Relaxed structures from a DFT study of Bi on As's site at the perfect screw dislocation in GaAs (F-43m)

They can include metastable forms and reference structures, such as a clean host or a free molecule. Learned potentials proposed many of the starting structures, and made any amorphous part.

The defect in the dipole's cell (As287BiGa288, charge -2), relaxed in r2SCAN:
576
Lattice="21.2493 -19.6576 2.0034 20.655 19.6576 -2.0062 0 0 16.0337" pbc="T T T"
Ga 30.11 10.247 -0.954
As 13.843 9.334 -0.757
Ga 13.835 6.878 -0.692
As 27.776 9.479 -0.742
As 25.465 6.186 -0.558
Ga 16.154 10.171 -0.603
Ga 23.123 10.263 -0.561
As 16.154 12.629 -0.566
Ga 25.432 13.568 -0.579
As 18.508 6.117 -0.514
Ga 20.816 6.962 -0.49
As 20.81 9.418 -0.529
As 23.115 12.719 -0.499
Ga 18.462 13.472 -0.471
Ga 18.533 3.661 -0.375
As 18.438 15.926 -0.323
Ga 20.738 16.781 -0.285
Ga 40.731 0.399 0.027
As 20.65 19.23 -0.022
Ga 5.726 0.475 0.103
As 25.699 -3.653 0.381
Ga 14.127 -2.959 0.38
Ga 29.816 0.698 0.435
As 5.683 2.925 0.384
Ga 36.008 3.638 0.445
Ga 28.015 -2.808 0.463
As 33.706 2.785 0.635
Ga 7.988 3.756 0.626
As 11.857 -3.867 0.744
As 7.991 6.208 0.727
As 30.403 -6.953 0.83
Ga 11.819 -6.282 0.795
Ga 31.286 6.977 0.923
Ga 10.329 6.941 1.046
As 10.336 9.402 0.971
As 31.295 9.431 1.002
As 9.465 -6.959 1.143
Ga 32.722 -6.185 1.204
As 28.93 6.302 1.246
Ga 12.671 10.157 1.205
As 32.709 -3.709 1.301
As 12.729 2.783 1.303
Ga 28.93 3.89 1.344
Ga 26.617 10.3 1.305
As 15.019 6.084 1.358
As 17.327 9.375 1.418
As 24.299 9.462 1.428
As 26.621 12.758 1.379
Ga 14.986 13.443 1.427
Ga 7.052 -2.762 1.538
Ga 15.032 3.622 1.499
As 21.992 6.159 1.522
Ga 17.33 6.916 1.466
Ga 24.301 7.007 1.454
Ga 19.638 10.216 1.475
As 19.629 12.671 1.527
Ga 21.94 13.516 1.531
As 4.743 -3.633 1.598
Ga 35.036 -2.934 1.576
As 26.654 2.915 1.592
As 10.7 -0.559 1.655
As 19.713 2.85 1.666
Ga 22.009 3.702 1.66
As 21.907 15.968 1.687
As 34.934 -0.485 1.934
Ga 12.949 0.358 1.867
Ga 19.809 0.4 1.942
Ga 26.557 0.442 1.916
As 17.535 -0.461 1.98
As 24.302 -0.396 1.991
Ga 2.268 0.438 2.015
Ga 37.249 0.373 2.023
As 6.911 -0.326 2.052
As 20.01 -16.808 2.295
Ga 22.315 -15.956 2.307
As 22.198 -3.694 2.286
Ga 17.578 -2.91 2.266
Ga 24.494 -2.837 2.321
As 22.288 -13.5 2.445
As 19.928 -6.99 2.445
Ga 22.234 -6.146 2.445
As 15.285 -3.764 2.395
As 37.182 2.815 2.397
Ga 4.537 3.726 2.406
Ga 17.642 -12.734 2.497
Ga 24.601 -12.662 2.517
As 17.63 -10.281 2.55
As 24.595 -10.202 2.545
Ga 19.942 -9.444 2.494
Ga 15.291 -6.211 2.535
As 15.327 -13.565 2.606
As 26.909 -6.898 2.6
As 29.262 -3.621 2.605
Ga 26.907 -9.355 2.674
Ga 10.634 -2.883 2.674
As 9.174 3.062 2.681
Ga 12.973 -9.466 2.771
As 12.98 -7.024 2.789
Ga 29.242 -6.096 2.775
Ga 32.484 3.669 2.771
Ga 9.015 0.653 2.942
As 32.478 6.129 2.855
Ga 29.976 0.659 2.989
As 11.523 6.116 3.111
Ga 30.114 10.286 3.06
As 33.93 -7.052 3.201
Ga 8.297 -6.071 3.212
Ga 11.534 3.65 3.205
Ga 31.559 -2.915 3.344
As 30.127 3.062 3.293
Ga 13.843 6.909 3.322
Ga 27.767 7.053 3.301
As 13.839 9.369 3.257
As 27.781 9.501 3.291
As 8.319 -3.605 3.389
Ga 16.156 10.185 3.405
Ga 23.124 10.26 3.449
As 16.153 12.642 3.443
Ga 25.434 13.563 3.426
As 18.508 6.114 3.494
As 25.461 6.201 3.457
Ga 20.815 6.96 3.517
As 20.812 9.415 3.479
As 23.119 12.713 3.509
Ga 18.463 13.481 3.539
As 36.225 -3.758 3.566
As 16.23 2.811 3.561
Ga 18.529 3.657 3.635
Ga 25.475 3.745 3.575
Ga 38.528 -2.91 3.701
Ga 3.556 -2.831 3.663
As 23.174 2.894 3.689
As 18.439 15.936 3.688
Ga 20.743 16.789 3.728
As 14.036 -0.492 3.944
As 27.873 -0.328 3.895
Ga 16.317 0.369 3.917
As 38.472 -0.458 3.963
As 3.389 -0.393 3.99
As 20.935 -0.423 3.996
Ga 23.202 0.444 3.974
Ga 40.761 0.4 4.017
As 20.66 19.238 4.001
Ga 5.663 0.431 4.076
Ga 33.9 0.381 4.058
As 23.479 -16.77 4.291
Ga 18.838 -15.999 4.335
As 18.736 -3.727 4.293
Ga 21.031 -2.872 4.259
As 31.66 -0.559 4.299
Ga 18.761 -6.179 4.441
As 25.689 -3.636 4.389
Ga 14.086 -2.928 4.373
Ga 27.989 -2.767 4.447
As 5.72 2.905 4.385
As 18.809 -13.543 4.48
As 25.763 -13.473 4.528
Ga 21.123 -12.7 4.461
As 21.111 -10.243 4.501
Ga 23.426 -9.401 4.535
As 16.456 -7.02 4.534
As 23.414 -6.942 4.474
Ga 35.993 3.638 4.464
Ga 16.462 -9.469 4.57
Ga 25.727 -6.097 4.562
Ga 14.151 -12.743 4.655
Ga 28.073 -12.637 4.704
As 14.147 -10.294 4.73
As 28.073 -10.187 4.704
As 11.762 -3.642 4.731
As 33.685 2.793 4.659
Ga 8.015 3.826 4.678
As 7.989 6.254 4.747
As 30.413 -6.967 4.842
Ga 11.776 -6.111 4.787
Ga 30.406 -9.426 4.927
Ga 31.278 6.969 4.925
As 10.341 9.404 4.981
As 31.287 9.426 5.004
Ga 10.339 6.94 5.059
As 9.463 -6.912 5.161
Ga 32.765 -6.299 5.188
Ga 12.668 10.171 5.239
As 32.807 -3.879 5.263
As 12.732 2.744 5.298
As 28.951 6.201 5.257
Ga 26.606 10.326 5.32
Ga 9.102 0.473 5.433
Ga 28.939 3.742 5.377
As 15.021 6.073 5.36
As 17.328 9.376 5.423
As 24.296 9.463 5.441
As 26.616 12.775 5.396
Ga 14.986 13.44 5.445
Ga 7.075 -2.794 5.536
Ga 15.019 3.608 5.505
As 21.982 6.161 5.535
Ga 17.327 6.916 5.473
Ga 24.291 7.006 5.469
Ga 19.64 10.218 5.482
As 19.637 12.674 5.532
Ga 21.95 13.523 5.537
As 4.757 -3.648 5.601
Ga 35.077 -2.956 5.585
As 26.631 2.935 5.595
As 19.7 2.85 5.679
Ga 21.999 3.706 5.671
As 21.929 15.978 5.692
As 35.137 -0.505 5.932
Ga 12.805 0.281 5.887
Ga 19.751 0.397 5.947
Ga 26.704 0.491 5.868
As 17.474 -0.459 5.971
As 6.878 -0.375 6.001
As 24.41 -0.377 5.984
Ga 37.381 0.376 6.021
Ga 2.305 0.432 6.06
As 20.015 -16.81 6.304
Ga 22.32 -15.964 6.318
As 22.204 -3.683 6.3
Ga 17.547 -2.906 6.265
Ga 24.503 -2.82 6.337
As 15.253 -3.751 6.391
As 37.199 2.811 6.396
Ga 4.555 3.714 6.389
As 22.293 -13.507 6.455
Ga 17.636 -12.732 6.508
Ga 24.607 -12.669 6.53
Ga 19.941 -9.438 6.505
As 19.929 -6.983 6.456
Ga 15.273 -6.198 6.536
Ga 22.238 -6.138 6.455
As 15.32 -13.563 6.621
As 17.627 -10.277 6.561
As 24.594 -10.212 6.555
As 26.9 -6.927 6.606
As 29.223 -3.655 6.58
As 9.166 2.8 6.608
Ga 26.911 -9.386 6.685
As 12.955 -6.998 6.746
Ga 12.96 -9.448 6.752
Ga 29.222 -6.115 6.774
Ga 32.43 3.656 6.798
Ga 10.652 -2.812 6.862
As 31.639 -0.583 6.895
As 10.749 -0.4 6.884
As 32.458 6.119 6.862
Ga 31.561 -3.013 7.146
As 11.508 6.06 7.114
Ga 30.106 10.272 7.065
Ga 8.288 -6.041 7.239
Ga 11.467 3.574 7.164
As 33.92 -7.033 7.251
As 30.114 2.898 7.339
Ga 13.83 6.864 7.321
Ga 27.764 7.048 7.27
As 13.845 9.322 7.254
As 27.774 9.491 7.281
As 8.317 -3.586 7.435
Ga 16.153 10.169 7.413
Ga 25.438 13.58 7.444
As 18.501 6.115 7.504
As 25.461 6.191 7.463
Ga 20.809 6.962 7.53
As 20.809 9.419 7.49
Ga 23.122 10.268 7.458
As 16.156 12.628 7.451
As 23.121 12.724 7.521
Ga 18.465 13.471 7.544
As 36.225 -3.763 7.596
As 16.215 2.798 7.577
Ga 18.509 3.657 7.645
Ga 25.473 3.735 7.609
Ga 38.524 -2.912 7.718
Ga 3.587 -2.824 7.673
As 23.168 2.891 7.695
As 18.446 15.926 7.692
Ga 20.749 16.782 7.726
As 27.763 -0.389 7.947
Ga 33.8 0.331 7.854
Ga 23.211 0.44 7.943
As 14.076 -0.498 7.975
As 38.468 -0.464 8.01
As 3.532 -0.379 8.005
As 20.921 -0.42 7.986
Ga 16.329 0.348 7.959
Ga 40.75 0.398 8.04
As 20.683 19.232 7.981
Ga 5.863 0.463 8.145
As 23.489 -16.772 8.303
Ga 18.845 -15.992 8.344
As 18.716 -3.721 8.296
Ga 21.014 -2.869 8.262
Ga 29.964 0.577 8.272
Ga 18.747 -6.174 8.446
As 25.693 -3.656 8.397
Ga 14.08 -2.927 8.398
As 5.711 2.908 8.401
As 18.813 -13.539 8.486
As 25.775 -13.483 8.54
Ga 21.124 -12.7 8.466
As 21.111 -10.245 8.507
Ga 23.424 -9.406 8.543
As 16.437 -7.012 8.539
As 23.411 -6.95 8.482
Ga 28.005 -2.81 8.473
Ga 35.978 3.608 8.455
Ga 16.447 -9.465 8.577
Ga 25.723 -6.11 8.568
As 33.667 2.735 8.63
Ga 8.048 3.637 8.618
Ga 14.132 -12.738 8.662
Ga 28.088 -12.651 8.745
As 14.125 -10.277 8.73
As 28.081 -10.195 8.729
As 8.021 6.122 8.747
As 30.406 -6.957 8.844
Ga 11.806 -6.197 8.805
As 11.804 -3.784 8.792
Ga 30.414 -9.423 8.937
Ga 31.284 6.971 8.935
As 10.337 9.38 8.985
As 31.29 9.425 9.013
Ga 10.338 6.912 9.055
As 9.464 -6.935 9.164
Ga 32.719 -6.166 9.195
As 28.936 6.267 9.246
Ga 12.668 10.149 9.208
As 32.714 -3.685 9.274
As 12.685 2.718 9.314
Ga 28.948 3.846 9.327
Ga 26.605 10.289 9.327
As 15.002 6.06 9.374
As 17.318 9.365 9.436
As 24.288 9.453 9.447
As 26.607 12.74 9.403
Ga 14.98 13.444 9.439
Ga 14.98 3.588 9.511
As 21.981 6.152 9.542
Ga 17.312 6.903 9.482
Ga 24.29 7 9.473
Ga 19.629 10.211 9.493
As 19.624 12.667 9.545
Ga 21.934 13.515 9.547
As 4.775 -3.622 9.627
Ga 35.042 -2.928 9.588
Ga 7.096 -2.731 9.585
As 26.661 2.909 9.598
As 19.693 2.844 9.686
Ga 21.993 3.696 9.68
As 21.904 15.966 9.705
As 10.551 -0.686 9.88
As 34.919 -0.482 9.899
Ga 12.77 0.255 9.897
Ga 26.605 0.437 9.913
As 17.472 -0.461 10.016
As 24.335 -0.395 9.994
Ga 2.313 0.43 10.014
Ga 19.761 0.394 9.971
Ga 37.239 0.373 10.007
As 7.02 -0.303 10.157
As 20.017 -16.81 10.312
Ga 22.325 -15.96 10.326
As 22.194 -3.694 10.298
Ga 17.552 -2.908 10.288
Ga 24.492 -2.835 10.336
As 15.256 -3.751 10.413
As 37.171 2.811 10.407
Ga 4.558 3.715 10.421
As 22.291 -13.504 10.461
Ga 17.626 -12.744 10.511
Ga 24.606 -12.672 10.532
Ga 19.933 -9.446 10.508
As 19.921 -6.991 10.456
Ga 22.229 -6.146 10.458
As 15.308 -13.584 10.614
As 17.619 -10.287 10.561
As 24.597 -10.211 10.56
As 26.91 -6.912 10.614
Ga 15.273 -6.197 10.558
As 29.265 -3.639 10.605
Ga 26.91 -9.37 10.69
Ga 12.964 -9.456 10.782
As 12.96 -7.012 10.793
Ga 29.24 -6.108 10.789
Ga 30.028 0.619 10.839
As 9.179 2.966 10.761
Ga 32.472 3.645 10.775
Ga 10.64 -2.854 10.875
As 32.475 6.109 10.864
As 11.522 6.093 11.134
Ga 30.109 10.251 11.076
As 33.927 -7.058 11.191
Ga 8.278 -6.089 11.239
Ga 11.516 3.619 11.211
Ga 31.572 -2.932 11.313
Ga 9.172 0.58 11.323
As 30.126 3.01 11.28
Ga 13.835 6.9 11.335
Ga 27.772 7.021 11.304
As 13.831 9.365 11.271
As 27.777 9.47 11.301
As 8.308 -3.643 11.448
Ga 16.148 10.181 11.421
Ga 25.42 13.552 11.442
As 18.493 6.101 11.511
As 25.46 6.189 11.469
Ga 20.802 6.95 11.534
As 20.801 9.407 11.496
Ga 23.114 10.251 11.466
As 16.142 12.64 11.459
As 23.106 12.705 11.527
As 36.22 -3.756 11.581
As 16.197 2.786 11.579
Ga 25.478 3.735 11.581
Ga 18.453 13.48 11.555
Ga 38.525 -2.91 11.71
Ga 3.555 -2.832 11.674
As 23.176 2.887 11.699
Ga 18.502 3.641 11.653
As 18.425 15.935 11.704
Ga 20.729 16.788 11.739
As 38.473 -0.457 11.949
As 27.93 -0.331 11.886
As 13.925 -0.508 12.033
As 3.388 -0.394 12.017
As 20.945 -0.427 11.997
Ga 16.237 0.342 11.971
Ga 23.219 0.437 11.974
Ga 33.92 0.37 12.039
Ga 40.762 0.399 12.007
As 20.625 19.237 12.009
As 31.689 -0.583 12.139
Ga 5.666 0.426 12.093
As 23.496 -16.777 12.303
Ga 18.831 -16.002 12.346
As 18.736 -3.732 12.303
Ga 21.031 -2.875 12.272
As 25.694 -3.641 12.398
Ga 14.081 -2.935 12.42
Ga 27.997 -2.774 12.441
As 5.716 2.9 12.42
As 18.803 -13.546 12.491
As 25.77 -13.484 12.542
Ga 21.118 -12.703 12.472
As 21.107 -10.246 12.512
Ga 23.421 -9.405 12.545
As 16.453 -7.025 12.544
As 23.411 -6.946 12.484
Ga 18.759 -6.183 12.455
Ga 35.984 3.629 12.48
Ga 16.457 -9.476 12.584
Ga 25.724 -6.102 12.57
Ga 14.145 -12.756 12.666
Ga 28.088 -12.672 12.704
As 14.143 -10.306 12.736
As 28.078 -10.215 12.713
As 33.676 2.779 12.671
Ga 8.009 3.828 12.693
Ga 11.778 -6.196 12.839
As 11.787 -3.753 12.819
As 7.986 6.254 12.772
Ga 30.405 -9.438 12.936
As 30.41 -6.981 12.857
Ga 31.282 6.944 12.939
As 10.338 9.404 12.999
As 31.29 9.4 13.02
Ga 10.336 6.942 13.069
As 9.45 -6.955 13.177
Ga 32.771 -6.322 13.185
As 32.814 -3.911 13.245
As 28.957 6.173 13.264
Ga 12.665 10.172 13.255
Ga 26.601 10.299 13.329
As 12.701 2.719 13.357
Ga 28.944 3.712 13.381
As 15.006 6.058 13.38
As 17.319 9.366 13.439
As 26.599 12.746 13.408
Ga 7.051 -2.823 13.542
Ga 15.007 3.587 13.53
As 21.981 6.154 13.547
Ga 17.317 6.904 13.49
Ga 24.291 6.994 13.481
As 24.289 9.45 13.455
Ga 19.631 10.21 13.499
As 19.625 12.668 13.548
Ga 14.979 13.44 13.462
As 4.732 -3.656 13.626
Ga 35.072 -2.949 13.604
As 26.634 2.927 13.604
Ga 21.937 13.517 13.553
As 19.703 2.844 13.688
Ga 22.003 3.7 13.681
As 21.904 15.971 13.708
Ga 8.976 0.597 13.814
As 35.156 -0.492 13.939
Ga 26.733 0.487 13.856
As 17.498 -0.473 13.972
As 24.434 -0.381 13.985
Ga 19.771 0.393 13.952
Ga 37.4 0.375 14.016
As 6.784 -0.405 14.081
Ga 12.83 0.295 14.086
Ga 2.262 0.436 14.06
As 20.013 -16.812 14.311
Ga 22.319 -15.966 14.322
As 22.213 -3.685 14.31
Ga 17.569 -2.917 14.287
Ga 24.513 -2.824 14.348
As 15.278 -3.773 14.407
As 37.202 2.811 14.41
Ga 4.536 3.728 14.405
As 22.288 -13.511 14.464
Ga 17.633 -12.738 14.522
Ga 24.601 -12.673 14.536
Ga 19.941 -9.442 14.519
As 19.933 -6.987 14.467
Ga 22.242 -6.141 14.468
As 15.316 -13.571 14.634
As 17.627 -10.283 14.573
As 24.583 -10.219 14.565
As 26.88 -6.949 14.614
Ga 15.285 -6.222 14.557
As 29.195 -3.703 14.596
Ga 26.899 -9.401 14.685
As 9.148 2.911 14.712
Ga 12.971 -9.497 14.776
As 12.977 -7.058 14.778
Ga 29.196 -6.151 14.786
Ga 32.435 3.646 14.83
Ga 10.618 -3.016 14.891
Bi 31.583 -0.57 14.943
As 32.459 6.11 14.884
As 10.683 -0.583 15.102
As 11.505 6.093 15.14
Ga 8.273 -6.104 15.247
Ga 31.554 -3.205 15.17
Ga 11.48 3.624 15.209
As 33.912 -7.032 15.271
Ga 27.769 7.035 15.279
As 8.271 -3.651 15.445
As 30.094 2.946 15.396
As 36.216 -3.762 15.614
As 16.237 2.805 15.593
Ga 25.48 3.731 15.623
Ga 38.516 -2.909 15.737
Ga 3.553 -2.826 15.683
As 23.176 2.89 15.706
Ga 23.232 0.438 15.944
Ga 33.924 0.399 15.928
As 14.172 -0.516 16.02
As 38.45 -0.461 16.032
As 3.435 -0.382 16.025
As 20.947 -0.424 15.986
As 27.712 -0.385 15.991
Ga 16.414 0.365 15.963
As 23.475 -16.769 16.316
As 18.738 -3.73 16.312
Ga 21.032 -2.872 16.277
Ga 18.845 -15.991 16.354
As 18.815 -13.539 16.5
Ga 21.125 -12.7 16.479
As 21.112 -10.244 16.522
As 23.411 -6.949 16.498
Ga 18.761 -6.183 16.463
As 25.762 -13.471 16.553
Ga 16.456 -9.479 16.594
Ga 23.424 -9.405 16.557
As 16.454 -7.027 16.556
Ga 25.723 -6.109 16.582
Ga 14.137 -12.753 16.684
Ga 28.066 -12.617 16.747
As 28.071 -10.171 16.737
As 14.136 -10.298 16.757
Ga 30.409 -9.417 16.953
